{"compound": "Ni₂RhZn₃", "space_group": "P4/mmm, No. 123", "system": "Pt_Ni, substituted fraction x = 1/8", "method": "WC", "density of states N(E) averaged over approximately E_F ± 0.4 eV [states/eV per atom]": 0.401}
{"compound": "C₂Cr₂MoNb", "space_group": "P4mm, No. 99", "method": "SCAN+rVV10", "density of states N(E) averaged over approximately E_F ± 0.4 eV [states/eV per atom]": 0.623}
{"compound": "SeV₂", "space_group": "P4/nmm, No. 129", "system": "I_Se, substituted fraction x = 1/8", "method": "r2SCAN+D3(BJ)", "density of states N(E) averaged over approximately E_F ± 0.4 eV [states/eV per atom]": 0.767}
{"compound": "Ag₅CuSr₆Zn₆", "space_group": "P6̄2m, No. 189", "method": "BEEF-vdW", "density of states N(E) averaged over approximately E_F ± 0.4 eV [states/eV per atom]": 0.632}
{"compound": "AlCo₄La", "space_group": "P6̄m2, No. 187", "system": "Ba_La, substituted fraction x = 1/6", "method": "WC", "density of states N(E) averaged over approximately E_F ± 0.4 eV [states/eV per atom]": 1.186, "spin polarisation near the Fermi level [%]": -56.57, "total magnetization of the cell [μ_B]": 24.33, "maximum local spin moment [μ_B]": 1.395}
{"compound": "MgTiZn₂", "space_group": "P4/mmm, No. 123", "system": "Hg_Zn, substituted fraction x = 1/16", "method": "GAM", "density of states N(E) averaged over approximately E_F ± 0.4 eV [states/eV per atom]": 0.585}
{"compound": "IrTi₄Zr", "space_group": "C2/m, No. 12", "system": "Hf_Ti (13-fold site), substituted fraction x = 1/24", "method": "LDA", "density of states N(E) averaged over approximately E_F ± 0.4 eV [states/eV per atom]": 1.204}
{"compound": "Ge₃Nb₃Sc₂", "space_group": "Amm2, No. 38", "system": "As_Ge (site 2 of 4), substituted fraction x = 1/12", "method": "HSE", "density of states N(E) averaged over approximately E_F ± 0.4 eV [states/eV per atom]": 0.397}
{"compound": "Cd₂Fe₇MnTa₂", "space_group": "Pm, No. 6", "method": "GGA-PBEsol", "density of states N(E) averaged over approximately E_F ± 0.4 eV [states/eV per atom]": 0.808, "spin polarisation near the Fermi level [%]": 1.26, "maximum local spin moment [μ_B]": 1.762, "excess enthalpy over a mechanical mixture of F4̄3m TaFe₄Cd and F4̄3m TaMn₄Cd [meV/atom]": 0.377}
{"compound": "AgCu₄Ti", "space_group": "F4̄3m, No. 216", "system": "V_Cu×, supercell size: 24 atoms", "method": "v2-sregTM", "density of states N(E) averaged over approximately E_F ± 0.4 eV [states/eV per atom]": 0.603}
{"compound": "Y2Pt3Pd3", "space_group": "Pmmm", "method": "rev-vdW-DF2", "density of states N(E) averaged over approximately E_F ± 0.4 eV [states/eV per atom]": 0.673}
{"compound": "SrYAl4", "space_group": "F-43m", "system": "neutral Al vacancy, 24-atom cell", "method": "HISS", "density of states N(E) averaged over approximately E_F ± 0.4 eV [states/eV per atom]": 0.430}
{"compound": "C₈Hf₅Ti₃", "space_group": "Cm, No. 8", "system": "Cl_C (site 4 of 8), substituted fraction x = 1/24", "method": "r²SCAN", "density of states N(E) averaged over approximately E_F ± 0.4 eV [states/eV per atom]": 0.160}
{"compound": "InS₄Sc₂", "space_group": "I4₁/amd, No. 141", "system": "Se_S, substituted fraction x = 1/16", "method": "HISS", "density of states N(E) averaged over approximately E_F ± 0.4 eV [states/eV per atom]": 0.060}
{"compound": "Ga₂MgRh₂Zn", "space_group": "P3̄m1, No. 164", "system": "Zn_Mg×, supercell size: 36 atoms", "method": "r²SCAN", "density of states N(E) averaged over approximately E_F ± 0.4 eV [states/eV per atom]": 0.390}
{"compound": "AgLaZn₂", "space_group": "Pnma, No. 62", "method": "BLYP", "density of states N(E) averaged over approximately E_F ± 0.4 eV [states/eV per atom]": 0.705}
{"compound": "Pd₄Si", "space_group": "Fdd2, No. 43", "method": "HSEsol", "density of states N(E) averaged over approximately E_F ± 0.4 eV [states/eV per atom]": 0.322}
{"compound": "As₄CuGe₃", "space_group": "Pmn2₁, No. 31", "system": "P_As (site 1 of 3), substituted fraction x = 1/16", "method": "GGA-PBEsol", "density of states N(E) averaged over approximately E_F ± 0.4 eV [states/eV per atom]": 0.282}
{"compound": "AsNiTi₂", "space_group": "P1̄, No. 2", "system": "Pb_As, substituted fraction x = 1/8", "method": "LDA", "density of states N(E) averaged over approximately E_F ± 0.4 eV [states/eV per atom]": 0.927}
{"compound": "AlPt₉Sn₂", "space_group": "P4/mmm, No. 123", "method": "LDA", "density of states N(E) averaged over approximately E_F ± 0.4 eV [states/eV per atom]": 0.411}
{"compound": "La2BiTe", "space_group": "R-3m", "system": "Se substituting for Te, 1 in 7", "method": "rev-vdW-DF2", "density of states N(E) averaged over approximately E_F ± 0.4 eV [states/eV per atom]": 0.525}
{"compound": "Al₂BaO₉Sr₂Ti", "space_group": "P3̄m1, No. 164", "method": "OFR2", "remark": "doubtful: the average over energy may be far from the value at the Fermi level itself, and can even change the other way", "density of states N(E) averaged over approximately E_F ± 0.4 eV [states/eV per atom]": 0.629}
{"compound": "Hf₂S (dihafnium sulfide)", "space_group": "P6₃/mmc, No. 194", "system": "C_S, substituted fraction x = 1/8", "method": "TM", "density of states N(E) averaged over approximately E_F ± 0.4 eV [states/eV per atom]": 0.371}
{"compound": "Ga₄La₃Pt₄", "space_group": "Immm, No. 71", "method": "r²SCAN", "density of states N(E) averaged over approximately E_F ± 0.4 eV [states/eV per atom]": 0.673, "frequency of the highest optical mode at Γ in the computed cell [cm⁻¹]": 221.7}